Crystal & Symmetry & Case & Method & Remark & Defect formation enthalpy ΔH$_f$ [eV] \\
\hline
La4SbAs2Te & P2/m & neutral Sb vacancy, 32-atom cell, from the pure elements & PET-OMat-S (machine-learned potential) & - & 2.9 \\
Al$_7$Ti & Fm$\bar{3}$m & neutral point defect $\mathrm{Ti_{Al}}$ (next to 10 Al and 2 Ti), 32-atom supercell, Ti-rich conditions & DFT-LDA & doubtful: it includes the strain energy of another functional's geometry & -1.0 \\
demicheleite-(Cl) (bismuth sulfochloride) & Pnma & neutral point defect $\mathrm{Bi_{i}}$, 24-atom supercell, elemental reference states & optB88-vdW & - & 2.0 \\
Ga$_6$Fe$_6$Hf & Immm & neutral point defect $\mathrm{Va_{Ga}}$ (site 3 of 3), 26-atom supercell, elemental reference states & AM05 & doubtful: it includes the strain energy of another functional's geometry & 3.3 \\
Co3Pd2Ni5 & Cm & neutral Co-on-Pd antisite (next to 5 Co, 3 Ni and 5 Pd), 30-atom cell, from the pure elements & r2SCAN meta-GGA & - & 0.1 \\
As2O3 & - & neutral O vacancy (site 1 of 3) in a sheet, 20-atom cell, O-rich & r2SCAN+rVV10 & doubtful: it includes the strain energy of another functional's geometry & 3.2 \\
LiH$_2$SeI & Pmma & neutral point defect $\mathrm{Va_{Li}}$, 40-atom supercell, elemental reference states & DFT (PBEsol) & - & 3.2 \\
AlMg$_5$Ca$_6$ & C2/m & neutral point defect $\mathrm{Va_{Ca}}$ (next to 1 Al, 6 Ca and 7 Mg), 24-atom supercell, elemental reference states & PET-OMAD-S (machine-learned potential) & - & 1.0 \\
InGa4PSb4 & R3m & neutral Ga interstitial, 30-atom cell, from the pure elements & PET-MAD-S 1.6 (machine-learned potential) & - & 1.7 \\
Lu$_2$O$_2$S (lutetium oxysulfide) & P$\bar{3}$m1 & neutral point defect $\mathrm{Va_{O}}$, 30-atom supercell, elemental reference states & DFT (PBEsol) & - & 6.3 \\
Hg$_5$CdSe$_2$Te$_4$ & Cm & neutral point defect $\mathrm{Se_{i}}$, 36-atom supercell, elemental reference states & r2SCAN meta-GGA & doubtful: it includes the strain energy of another functional's geometry & 1.4 \\
Ti$_3$ZrC$_2$ & P$\bar{3}$m1 & neutral point defect $\mathrm{Va_{Ti}}$, 36-atom supercell, elemental reference states & HSE06 hybrid DFT & doubtful: it includes the strain energy of another functional's geometry & 4.5 \\
Mn3Pd4Zn & I4/mmm & neutral Pd vacancy, 32-atom cell, from the pure elements & PET-OMat-S (machine-learned potential) & - & 1.9 \\
SrBaTe$_2$ & R$\bar{3}$m & neutral point defect $\mathrm{Va_{Te}}$, 28-atom supercell, elemental reference states & r2SCAN+rVV10 & doubtful & 4.6 \\
Sn$_3$In$_3$Au$_3$Pd & P3m1 & neutral point defect $\mathrm{Va_{Au}}$ (next to 1 Au, 1 In and 6 Sn), 30-atom supercell, elemental reference states & HSE06 hybrid DFT & doubtful: it includes the strain energy of another functional's geometry & 1.1 \\
VMnTlCl$_6$ & P312 & neutral point defect $\mathrm{Cu_{i}}$, 27-atom supercell, elemental reference states & DFT (PBEsol) & - & 0.7 \\